Zr4AlC3 (P6_3/mmc, hexagonal), V_{C}[0] (site 2 of 2), 48-atom supercell | PBEsol | average DOS within approximately ±0.4 eV of the Fermi level: 0.334 states/eV per atom
Ba3TaSn2O9 (P4/mmm), F substituting for O (site 4 of 4), 1 in 18 | PBEsol | average DOS within approximately ±0.4 eV of the Fermi level: 0.123 states/eV per atom
Mg3RhZn8 (Cm, monoclinic), V_{Zn}[0] (site 2 of 4), 36-atom supercell | PBEsol | average DOS within approximately ±0.4 eV of the Fermi level: 0.244 states/eV per atom
HfZrMnSi2 (C2/m, monoclinic) | HSE06 | average DOS within approximately ±0.4 eV of the Fermi level: 0.454 states/eV per atom